First-principles data

CdZnS2 [No. 115], biaxial ε∥ = -1.6%, (110) plane | DFT-PBEsol (remark: without LO-TO splitting) | top zone-centre optical mode 316 cm^-1
CH7Ga3O [No. 2], biaxial ε∥ = -2.4%, (010) plane | r²SCAN+D3(BJ) (remark: doubtful) | electron band mass 3.54 m_e
Sr3NbFe2O9 [P-3m1] | optB86b-vdW | net magnetic moment μ 0.4 μ_B/atom
cyclododecasulfur (S), +3% (001) biaxial strain, out-of-plane dimension fixed | r²SCANh | calculated direct band gap 3.325 eV
NbPd2Al [P63/mmc], on the lattice of HfPd2Al | DFT-HSE06 | calculated band gap Eg 0.0 eV
TiTcPdAl [F-43m] | DFT-r2SCAN | Poisson's ratio (Voigt–Reuss–Hill average) 0.272 | longitudinal wave speed cL in a polycrystal 6.537 km s⁻¹ | polycrystalline transverse sound velocity 3.661 km s⁻¹ | elastic Debye temperature θD 498.3 K
Nb10Sn7 [No. 162], with the lattice vectors of Nb10Pb7 | PET-OMat-S (machine-learned potential) | arithmetic mean of the Voigt and Reuss shear moduli 36.58 GPa | Hill-averaged Young's modulus 94.64 GPa | elastic constant C11 152.8 GPa | elastic constant C12 76.05 GPa | elastic constant C13 54.35 GPa | elastic constant C33 74.81 GPa
In7Te [No. 225], +1.5% uniaxial deformation along [110] | PBEsol+D3(BJ) (remark: doubtful: the k-mesh, or the interpolation on it, may be too coarse) | DOS within ~0.2 eV of EF 0.392 states/eV per atom
YbNiIn2 [No. 63] | DFT-r2SCAN (remark: doubtful) | DOS within ~0.2 eV of EF 2.374 states/eV per atom
Mn2Pd5Co [P3m1] | DFT-PBEsol | net magnetic moment μ 1.3 μ_B/atom
LiSbS [No. 11] | vdW-DF2 | volume 26 Å³ per atom
InGa6P7 [No. 160] | DFT-PBEsol (remark: doubtful) | electron band mass 0.19 m_e
BaAg2CuF8 [No. 82], at a pressure of 15 GPa | PBEsol+DMFT | highest long-lived on-site d-electron moment in the paramagnetic (PM) phase 0.974 μB | maximum short-time (τ = 0) d-shell moment 0.990 μB
rock-salt SnTe [No. 225], -1.6% uniaxial deformation along [001] | PET-MAD-S 1.6 (machine-learned potential) | strain energy 2.716 meV/atom | uniaxial tensile stress (negative in compression) -1.726 GPa
BaPbTaNbO6 [No. 216] | DFT-r2SCAN | DOS within ~0.2 eV of EF 0.328 states/eV per atom
CaYLi2In2 [No. 164] | PET-OMat-S (machine-learned potential) (remark: without LO-TO splitting) | top zone-centre optical mode 332 cm^-1